With DFT (PBE), we obtain for Ti3W2Ga3H (P63/mcm) a net magnetic moment μ of 0.00 Bohr magnetons per atom.
With DFT (PBEsol), we obtain for Cu2CaNaSb4 (P4mm) a net magnetic moment μ of 0.00 Bohr magnetons per atom.
With DFT (r2SCAN), we obtain for Pt3Zr3Sb4 (I-43d) a net magnetic moment μ of 0.00 Bohr magnetons per atom.
With r²SCAN+rVV10, we obtain for Tl2IBr (Pmma) a net magnetic moment μ of 0.00 Bohr magnetons per atom.
With r²SCAN+rVV10, we obtain for CdAgCsSe2 (Cmme) a net magnetic moment μ of 0.00 Bohr magnetons per atom.
With r²SCAN+U, we obtain for CrGaO3 (R3c) a net magnetic moment μ of 0.60 Bohr magnetons per atom.
Calculations on Zn2TeSe (I-42d) with r²SCAN+rVV10 yield a net magnetic moment μ of 0.00 Bohr magnetons per atom.
With DFT (r2SCAN), we obtain for AgThPO (P4/nmm) a net magnetic moment μ of 0.00 Bohr magnetons per atom.
Calculations on ZrSrN2 (P6_3/mmc) with DFT (r2SCAN) yield a net magnetic moment μ of 0.00 Bohr magnetons per atom.
Calculations on Na5As2H (Cmc2_1) with DFT (r2SCAN) yield a net magnetic moment μ of 0.00 Bohr magnetons per atom.
Calculations on SnYLa3Se3 (Pm-3m) with r²SCAN+rVV10 yield a net magnetic moment μ of 0.00 Bohr magnetons per atom.
With DFT (r2SCAN), we obtain for AgRa (Pm-3m) a net magnetic moment μ of 0.00 Bohr magnetons per atom.
With DFT (r2SCAN), we obtain for In4As2Se3 (Imm2) a net magnetic moment μ of 0.00 Bohr magnetons per atom.
Calculations on Cu7Sb (P-6m2) with DFT (r2SCAN) yield a net magnetic moment μ of 0.00 Bohr magnetons per atom.
With DFT (r2SCAN), we obtain for BSeS (Aea2) a net magnetic moment μ of 0.00 Bohr magnetons per atom.
Calculations on ZrCs2SeCl4 (P4/mmm) with DFT (r2SCAN) yield a net magnetic moment μ of 0.00 Bohr magnetons per atom.